Simulation summary

Q: What does PBEsol+DMFT at 600 K give for CaVSi2O6 (C2/c, No. 15)?
A: The magnetic-ion contribution to the states at the poorer edge of that gap is 35 %.